First-principles data

* TaSSe (P-6m2): LDA density of states within about 0.2 eV of the Fermi level 0.772 states/eV per atom
* NiAl₃ (R-3m), +1.5% (0001) biaxial strain: LDA density of states within about 0.2 eV of the Fermi level 0.301 states/eV per atom, mean in-plane stress, positive in tension 2.384 GPa
* PbZnSiS₄ (R3m), -0.5% (0001) biaxial strain: GGA-PBEsol density of states within about 0.2 eV of the Fermi level 0.245 states/eV per atom
* Ba2LaIrO6 (R-3), +1.2% biaxial strain in the (0001) plane: revPBE density of states within about 0.2 eV of the Fermi level 0.376 states/eV per atom, spin polarisation near the Fermi level -93.02 %, largest spin moment on one atom 1.150 μB
* PbSi₇ (R3m): GGA-PBE density of states within about 0.2 eV of the Fermi level 0.133 states/eV per atom
* PdSn₄ (Ccce), uniaxial strain ε = -1% along [001]: GGA-PBEsol density of states within about 0.2 eV of the Fermi level 0.347 states/eV per atom, energy relative to the unstrained cell 0.736 meV/atom, uniaxial stress, positive in tension -0.844 GPa
* TiSeTe, 2D sheet: GGA-PBEsol density of states within about 0.2 eV of the Fermi level 0.447 states/eV per atom, mean in-plane Young's modulus of the sheet 49.83 N/m
* Ti2MoCN2 (Imm2): GGA-PBE density of states within about 0.2 eV of the Fermi level 0.413 states/eV per atom
* TaAl₃ (I4/mmm), cell parameters taken from HfAl₃: vdW-DF-cx density of states within about 0.2 eV of the Fermi level 0.196 states/eV per atom, mean Fermi velocity 3.414 10⁵ m/s
* ordered W₀.₆₂₅Mo₀.₃₇₅ (R32): AM05 (remark: doubtful) density of states within about 0.2 eV of the Fermi level 0.457 states/eV per atom
* Au₃Cd (P6₃/mmc): GGA-PBE (remark: doubtful) density of states within about 0.2 eV of the Fermi level 0.234 states/eV per atom
* RuIrNiSi₆ (I4mm): WC density of states within about 0.2 eV of the Fermi level 0.413 states/eV per atom
* Pb₃Si (R3m): GGA-PBEsol density of states within about 0.2 eV of the Fermi level 0.253 states/eV per atom
* L12 Ni₃Au: GGA-PBEsol density of states within about 0.2 eV of the Fermi level 1.687 states/eV per atom, mean Fermi velocity 2.185 10⁵ m/s, spin polarisation near the Fermi level -77.20 %, shear modulus (Hill average) 79.76 GPa, Young's modulus (Hill average) 212.3 GPa, elastic constant C11 274.4 GPa
* Nb₆AlSb (Pm-3), uniaxial strain ε = +0.5% along [111]: SCAN density of states within about 0.2 eV of the Fermi level 1.316 states/eV per atom
* Ge₂SiC₃ (Cm): PW91 density of states within about 0.2 eV of the Fermi level 0.213 states/eV per atom
* Fe2P-type Pd₂Ge, +4.5% (10-10) biaxial strain: GGA-PBEsol density of states within about 0.2 eV of the Fermi level 0.244 states/eV per atom, energy relative to the unstrained cell 26.71 meV/atom, mean in-plane stress, positive in tension 5.522 GPa
* Zr₃NiSi₄ (Pm), cell parameters taken from Ti₃NiSi₄: GGA-PBE density of states within about 0.2 eV of the Fermi level 0.419 states/eV per atom
* AgCuH₂O₂ (P-4m2): LDA density of states within about 0.2 eV of the Fermi level 0.178 states/eV per atom
* ErS (F-43m): GGA-PBE density of states within about 0.2 eV of the Fermi level 3.745 states/eV per atom, mean Fermi velocity 0.463 10⁵ m/s, spin polarisation near the Fermi level -83.23 %, largest spin moment on one atom 2.322 μB, energy relative to the rocksalt structure 365.2 meV/atom
* TaVSe₅ (I4mm), P = 6 GPa: GGA-PBE density of states within about 0.2 eV of the Fermi level 0.578 states/eV per atom, largest spin moment on one atom 0.000 μB
* Ti₂PdNiSi₄ (Pm): GGA-PBE density of states within about 0.2 eV of the Fermi level 0.449 states/eV per atom
* PtPdSi₂ (Pmmm), cell parameters taken from PtPdNi₂: LDA density of states within about 0.2 eV of the Fermi level 0.559 states/eV per atom, mean Fermi velocity 4.872 10⁵ m/s
* Co₃Ag (P-6m2), cell parameters taken from Co₃Pd: GGA-PBEsol density of states within about 0.2 eV of the Fermi level 0.920 states/eV per atom, mean Fermi velocity 2.951 10⁵ m/s, spin polarisation near the Fermi level -63.05 %, largest spin moment on one atom 1.639 μB
* NbO₂ (P-3m1): PBE+D3(BJ) density of states within about 0.2 eV of the Fermi level 0.934 states/eV per atom, mean Fermi velocity 2.357 10⁵ m/s
* SbNbS4 (P-6m2): rVV10 density of states within about 0.2 eV of the Fermi level 0.729 states/eV per atom, shear modulus (Hill average) 15.90 GPa, Young's modulus (Hill average) 42.56 GPa, elastic constant C11 129.2 GPa, elastic constant C12 45.35 GPa, elastic constant C13 16.19 GPa
* Mo (Im-3m), at 3 GPa: r²SCAN density of states within about 0.2 eV of the Fermi level 0.561 states/eV per atom, mean Fermi velocity 8.474 10⁵ m/s, melting point 2920 K; vs experimental value: Mo (Im-3m) at ambient pressure: melting point 2625 °C (polycrystal, wire)
* MoCoSi₄ (R-3m), P = 1.5 GPa: GGA-PBEsol density of states within about 0.2 eV of the Fermi level 0.409 states/eV per atom
* HfNbCSi (R3m): AM05 density of states within about 0.2 eV of the Fermi level 0.733 states/eV per atom, mean Fermi velocity 3.290 10⁵ m/s
* Cr3GeP (P-421m): LDA (remark: doubtful) density of states within about 0.2 eV of the Fermi level 0.600 states/eV per atom, spin polarisation near the Fermi level 35.69 %, largest spin moment on one atom 1.994 μB
* BaSrNb2O6 (Fm-3m), +1% biaxial strain in the (001) plane: r²SCAN density of states within about 0.2 eV of the Fermi level 0.259 states/eV per atom, energy relative to the unstrained cell 3.139 meV/atom, mean in-plane stress, positive in tension 3.703 GPa
* Rh (Fm-3m), at 2.5 GPa: GGA-PBEsol density of states within about 0.2 eV of the Fermi level 1.240 states/eV per atom, mean Fermi velocity 6.322 10⁵ m/s, melting point 2292 K; vs experimental value: Rh (fcc, Fm-3m) at ambient pressure: melting point 2239 K